Calculated properties

r2SCAN predicts that Ta substituting for Al at the Σ5 (310)[001] symmetric tilt grain boundary in RhAl with the CsCl structure (one solute atom per 0.84 nm²) (remark: not checked against measurements) has a minimum segregation energy over all sites, relative to a substitutional site in bulk RhAl (negative if bound) of -1.06 eV.